{"formula": "reaction CHOH* → CH* + OH* on Si-terminated IrSi(011) (axes b < a < c)", "xc": "harmonic transition-state theory on r2SCAN+rVV10//rev-vdW-DF2", "remark": "the same calculation in rev-vdW-DF2 missed its lab check on barriers", "log10 kf(200 °C) in s⁻¹": 12.1, "log10 kf(300 °C) in s⁻¹": 12.2, "log10 kf(400 °C) in s⁻¹": 12.2, "300 °C reverse rate constant per site at unit coverages, log10(k/s⁻¹)": 3.3}
{"formula": "pristine NiSi(010) in the Pnma setting with b as the smallest lattice parameter", "case": "F atom (bonded to W, and to Si of the surface; F-W 2.13 Å, F-surface Si 1.83 Å) of intact adsorbed WF6, coverage 0.89 per nm²", "xc": "PBEsol ΔSCF on r2SCAN+rVV10 geometries", "remark": "not checked against measurements; the thin slab distorts; the surface is metastable, as it has a lower form; partly dissociated, with a bond stretched by over 18%; at best metastable, as a reacted form is lower", "BE(F 1s) + Φ(adsorbate-free surface) − BE(F 1s, F bonded to W in WF₆ gas) [eV]": -3.51}
{"formula": "a vacancy of Ta in amorphous Ir45Ta55", "case": "mean over sites", "xc": "RPBE on r2SCAN geometries", "remark": "not checked against measurements; a learned potential made the glass; only 2 sites gave a value; sites were chosen for an easy hop of the host's atom", "energy barrier for a neighboring Ta atom to hop into the vacancy [eV]": 0.51}
{"formula": "gas-phase dissociation GaBr3(SMe2) → GaBr3 + Me2S", "xc": "PBE0-D3(BJ)//ωB97X-D3(BJ)", "remark": "not checked against measurements", "bond dissociation energy at 0 K [eV]": 1.17}
{"formula": "ZrSi", "sg": "Cmcm", "case": "Zr vacancy", "xc": "PBEsol + dilute-defect thermodynamics with r2SCAN vibrations", "remark": "the same calculation in r2SCAN missed its lab check on diffusion in compounds", "log10 ceq (per lattice site) at 400 °C, stoichiometric composition": -17.7, "log10 ceq (per lattice site) at 400 °C, Si-rich by 0.2 at.%": -9.0, "log10 ceq (per lattice site) at 400 °C, Zr-rich by 0.2 at.%": -33.1}
{"formula": "monoclinic HfO₂", "case": "copper at an interstitial site (Cuᵢ), net spin 0 μB at charge +3 and 1 μB at charge +2", "xc": "DD-r2SCAN", "remark": "such values missed their lab check", "vertical photoluminescence energy for electron capture at charge +3 [eV]": 4.53}
{"formula": "CoSn-type NiIn", "case": "r2SCAN structure", "xc": "GGA-PBEsol", "resistivity–mean free path product for transport along a, constant-λ approximation [×10⁻¹⁶ Ω m²]": 30.7, "(ρ₀λ)_c, constant mean free path [×10⁻¹⁶ Ω m²]": 6.08, "resistivity times electron mean free path (same λ for all states, from the directional mean of the conductivity) [×10⁻¹⁶ Ω m²]": 13.1}
{"formula": "OH-terminated amorphous SiO₂ (4.1 OH nm⁻²)", "case": "C atom (in a molecule with no bond to the surface; bonded to H and 2 C; one of 3 alike) of intact adsorbed pyridine, coverage 0.69 per nm²", "xc": "PBEsol ΔSCF on r2SCAN+rVV10 geometries", "remark": "not checked against measurements; one small patch, and a learned potential made the glass; the surface is metastable, as it has a lower form", "core-level C 1s binding-energy shift (relative to C bonded to H and 2 C in gaseous pyridine, 1.39 and 1.39 Å from its heavy neighbours) [eV]": -0.20}